DFT results

formula; symmetry; case; method; remark; result; experiment
double perovskite Ba2InSbO6; -; -; HSE06 hybrid DFT; -; computed band gap Eg 2.7 eV; -
KInSb4; Pnma; -; r2SCAN meta-GGA; -; bulk modulus B0 22 GPa; -
ordered Mg0.2Cd0.8Se; #82; -; strained cells' stresses (r²SCAN+rVV10); -; longitudinal modulus M passed to AMSET 73 GPa; -
GeAsTe3; #11; -; r2SCAN meta-GGA; -; electron-phonon resistivity at 300 K 140 uOhm cm; -
Sc4HO3 (100) surface; #221; -; r2SCAN meta-GGA; -; surface energy 1.1 J/m^2; -
Bi3AlO6; #36; -; r²SCANh, of the electrons alone, at long wavelengths; -; "refractive index anisotropy (Δn) 0.077; optical refractive index 2.239"; -
SiC; #216; temperature: 300, grain: 20; Boltzmann equation in PET-MAD, on a structure that the potential relaxed and DFT didn't; -; "wave-like tunneling fraction of κL at 300 K from the Boltzmann transport equation with a machine learning potential 1.34 %; four-phonon scattering rate normalized to the total rate for heat-carrying phonons at 300 K (BTE with MLP force constants) 2.0 %; Λ at κ_cum/κL = 0.5 (MLP-based phonon BTE, 300 K) 663.7 nm; a-axis lattice thermal conductivity at 300 K (BTE, machine-learned potential) 483.95 W/m·K; κ_lat along the b axis at 300 K from the phonon Boltzmann equation with a machine-learned potential 483.95 W/m·K; κL,c(300 K) from MLIP + phonon BTE 483.95 W/m·K"; thermal conductivity 4.9 W/(cm K), or 490 W/(m K) (β)
α-MoO3; -; -; r²SCAN+D4; -; bulk modulus B0 54 GPa; -
Ba2La2Nd2Mg3HfTa2O18; #14; -; r2SCAN meta-GGA; -; bulk modulus B0 148 GPa; -
Sc8Hf3TaN12 (101) surface; #5; -; r2SCAN meta-GGA; -; surface energy 1.5 J/m^2; -
Rh3Sn2Bi; P-62m; (20-21) surface; r2SCAN meta-GGA; -; surface energy 1.3 J/m^2; -
TlMnAuO5; #55; -; r²SCAN+U; -; bulk modulus B0 115 GPa; -
K2OsF6; #164; -; HSE06 hybrid DFT; -; computed band gap Eg 2.3 eV; -
Sc5TiB8O2; P2/m; -; r2SCAN meta-GGA; -; bulk modulus B0 204 GPa; -
CaCr2O7; #4; -; r2SCAN meta-GGA; -; net spin moment 0.0 μ_B/atom; -
YTe; #63; -; r2SCAN meta-GGA; -; "theoretical density 6.19 g/cc; energy relative to the most stable decomposition products 159 meV atom⁻¹; cohesive energy Ec 4.59 eV/atom; total density of states (TDOS) at EF 0.32 per eV per atom"; -
Be9O6N2; P63/mmc; -; r2SCAN meta-GGA; -; high-frequency dielectric constant ε∞ (r2SCAN) 3.28; -
Ti2VWC4; P2/m; -; isotropic Eliashberg theory in r²SCAN; -; isotropic Migdal–Eliashberg critical temperature 7.5 K; -
BaBe8As2P4; #119; -; Boltzmann equation in r²SCAN+rVV10; without scattering by electrons; "κ_lat anisotropy (most conductive over least conductive direction) at T = 300 K in r2SCAN with a dispersion correction 3.8; κ_lat along the lowest-conductivity axis (T = 300 K, r2SCAN+rVV10) 2.63 W/m·K; direction-averaged lattice contribution to the thermal conductivity at 300 K from Boltzmann transport theory at the r2SCAN level 7.46 W/m·K"; -
Ca6MgNiPt; Immm; -; r2SCAN meta-GGA; -; "shear modulus G 16 GPa; elastic modulus (E) 42 GPa"; -
Pa2CBi; #166; -; r2SCAN meta-GGA; -; "theoretical density 13.08 g/cc; energy relative to the most stable decomposition products 42 meV atom⁻¹; cohesive energy Ec 6.06 eV/atom; total density of states (TDOS) at EF 1.22 per eV per atom"; -
Li2Si2O5; #60; -; Boltzmann equation in r²SCAN; -; "wave-like tunneling fraction of the lattice thermal conductivity at 300 K from the Boltzmann transport equation with r2SCAN 8.99 %; maximum-to-minimum directional phonon thermal conductivity ratio at 300 K from the r²SCAN functional 1.4; lowest directional κL at 300 K (r2SCAN) 6.78 W/m·K; mean relative phonon linewidth at 300 K (r2SCAN) 1.7 %; direction-averaged lattice contribution to the thermal conductivity at 300 K from Boltzmann transport theory at the r2SCAN level 7.99 W/m·K"; -
Cs2SnF6; P-3m1; temperature: 300; Boltzmann equation in r²SCAN; -; "lattice thermal conductivity (κxx + κyy + κzz)/3 at 300 K in r2SCAN 0.90 W/m·K; r2SCAN BTE phonon thermal conductivity κph in the direction of poorest heat conduction at 300 K 0.68 W/m·K; lattice thermal conductivity anisotropy ratio κ_max/κ_min at 300 K (BTE, r2SCAN) 1.47; mean ratio of phonon line width to phonon frequency at 300 K (DFT-BTE, r2SCAN) 7.79 %; wave-like tunneling fraction of the lattice thermal conductivity at 300 K from the Boltzmann transport equation with r2SCAN 19.11 %"; -
hexagonal Ti5Si3; -; -; r2SCAN meta-GGA; -; net spin moment 0.0 μ_B/atom; -